A nearest-neighbor Zn_Ga–In_Ga pair in wurtzite GaN (P6₃mc) (charge 0, spin 1/2, about Cs symmetry, nucleus: Ga with 4 N at 1.93 to 1.96 Å, 1.95 Å from the atom with the most spin, mean of 2 alike) was studied in HSE06 hybrid DFT, where its ⁶⁹Ga quadrupolar coupling constant CQ equals 11.5 MHz, its quadrupole asymmetry parameter equals 0.37, its net unpaired spin inside the atomic Voronoi polyhedron equals -0.004 electrons, its local s-channel spin population (PAW-sphere projection) equals -0.004 electrons, its p-projected spin magnetization within the atom's PAW sphere equals -0.005 electrons and its Nd↑ − Nd↓ in the atom's PAW sphere equals 0.007 electrons.

A nearest-neighbor Li_Ga–F_O pair in beta-Ga₂O₃ (charge 0, spin 1/2, on the Ga site with 4 O at a mean 1.84 Å and the O site with 3 Ga at a mean 1.91 Å, about C1 symmetry, nucleus: Ga with 4 O at 1.83 to 1.86 Å, 3.33 Å from the atom with the most spin) was studied in PBEsol on HSE06 geometries, where its ⁶⁹Ga quadrupolar coupling constant CQ equals 15.7 MHz and its net unpaired spin inside the atomic Voronoi polyhedron equals -0.001 electrons.

Within HSE06 hybrid DFT, a nearest-neighbor N_O–Ga_In pair in cubic In₂O₃ (charge 0, spin 1/2, on the In site with 6 O at a mean 2.19 Å, about C1 symmetry, nucleus: Ga with 4 O at 1.97 to 2.25 Å and 1 N at 2.00 Å, part of the defect, 2.0 Å from the atom with the most spin) is found to have a ⁶⁹Ga quadrupolar coupling constant CQ of -18.9 MHz, a quadrupole asymmetry parameter of 0.23, a net unpaired spin inside the atomic Voronoi polyhedron of -0.009 electrons, a local s-channel spin population (PAW-sphere projection) of -0.007 electrons, a p-projected spin magnetization within the atom's PAW sphere of -0.008 electrons and a Nd↑ − Nd↓ in the atom's PAW sphere of 0.002 electrons.

Within HSE06 hybrid DFT, a nearest-neighbor Sc_Zr–Ga_Zr pair in monoclinic ZrO₂ (P2₁/c) (charge -1, spin 1/2, about C1 symmetry, nucleus: Ga with 6 O at 1.92 to 2.11 Å, part of the defect, 2.11 Å from the atom with the most spin) (remark: this charge is never the stable one) is found to have a ⁶⁹Ga quadrupolar coupling constant CQ of 20.6 MHz, a quadrupole asymmetry parameter of 0.41, a net unpaired spin inside the atomic Voronoi polyhedron of -0.007 electrons, a local s-channel spin population (PAW-sphere projection) of -0.003 electrons, a p-projected spin magnetization within the atom's PAW sphere of -0.006 electrons and a Nd↑ − Nd↓ in the atom's PAW sphere of -0.001 electrons.

Within r2SCAN on HSE06 geometries, vanadium substituting for Ga in InGaZnO₄ (P2/m) (Ga and Zn ordered in rows, charge 0, spin 1, about Cs symmetry, nucleus: Ga with 5 O at 1.87 to 2.17 Å, 3.32 Å from the atom with the most spin, mean of 2 alike) is found to have a ⁶⁹Ga quadrupolar coupling constant CQ of 9.50 MHz and a net unpaired spin inside the atomic Voronoi polyhedron of 0.002 electrons.

B on Mg's site next to Ga on Mg's site in MgO (Fm-3m) (charge +1, spin 1/2, about Cs symmetry, nucleus: Ga with 6 O at 1.96 to 2.13 Å, part of the defect, 3.47 Å from the atom with the most spin) was studied in r2SCAN on HSE06 geometries (remark: this charge is never the stable one), where its ⁶⁹Ga quadrupolar coupling constant CQ equals -9.12 MHz and its net unpaired spin inside the atomic Voronoi polyhedron equals 0.000 electrons.

Within HSE06 hybrid DFT, a nearest-neighbor V_O–Ga_Ti pair in rutile (TiO₂) (charge 0, spin 1/2, about C1 symmetry, nucleus: Ga with 5 O at 1.83 to 1.95 Å, part of the defect, 7.3 Å from the atom with the most spin) (remark: the defect's images may have set the spin's place) is found to have a ⁶⁹Ga quadrupolar coupling constant CQ of 14.7 MHz, a quadrupole asymmetry parameter of 0.53 and a net unpaired spin inside the atomic Voronoi polyhedron of 0.000 electrons.